First-principles data

a-SiO2 (4.1 OH/nm²), etch step (*O)3SiF + HCl(g) + NH3(g) → (*O)2SiClF + *OH + NH3(g) (HCl breaking the Si-O back bond, with NH3 as the proton's relay), attack on the 1.63 Å bond of the Si with pre-reaction bonds to F (1.58 Å) and O (1.60, 1.61, 1.63 Å), in a cell of 1.45 nm² by r²SCAN+rVV10 (remark: one patch of a glass that a learned potential made; one site of one small amorphous model; the reference surface relaxed to a lower form; the saddle covers only a later part of the step; the surface is metastable, as it has a lower form) → lower bound on the imaginary frequency of the transition state 355 cm-1